Computed values

At the PET-MAD-S 1.6 (machine-learned potential) level, Zn2SSe (P-4m2) shows an average volume per atom of 21.1 Å³/atom.

At the MACE-MPA-0 (machine-learned potential) level, AsNb4P3 (Cm) (+2% biaxial strain in the (001) plane) shows an average volume per atom of 16.4 Å³/atom.

According to r²SCAN, As2NbTa (Imm2) (+1% biaxial strain in the (001) plane) has an average volume per atom of 17.7 Å³/atom.

According to GGA-PBE, La5Fe3Al2 (I213) has an average volume per atom of 23.3 Å³/atom.

According to MACE-MPA-0 (machine-learned potential), AuNaO (Cmme) has an average volume per atom of 19.3 Å³/atom.

According to vdW-DF-cx, BiGeSbTe4 (I-4m2) has an average volume per atom of 32.7 Å³/atom.

According to SevenNet-l3i5 (machine-learned potential), Mg2SSe (P-4m2) (-1.6% uniaxial strain along [001]) has an average volume per atom of 24.9 Å³/atom.

At the GGA-PBE level, As3Ga4N (P3m1) shows an average volume per atom of 20.9 Å³/atom.

According to GGA-PBE, AgMoO3 (Pm-3m) has an average volume per atom of 12.1 Å³/atom.

According to rev-vdW-DF2, MoSeTe3W (P3m1) (-2.4% biaxial strain in the (0001) plane) has an average volume per atom of 23.2 Å³/atom.

At the GFN1-xTB (tight binding) level, AsGa2InP2 (P3m1) shows an average volume per atom of 23.8 Å³/atom.

At the PET-MAD-S 1.6 (machine-learned potential) level, ZrWO5 (Pm) shows an average volume per atom of 13.5 Å³/atom.